We ran PET-OMAD-S (machine-learned potential) on Ti3Co2Au3 in P-62m (under 2 GPa pressure) and found that its mean atomic volume is 14 A^3/atom.

We ran PBEsol on Mn3Ge in Pm-3n and found that its mean atomic volume is 11 A^3/atom.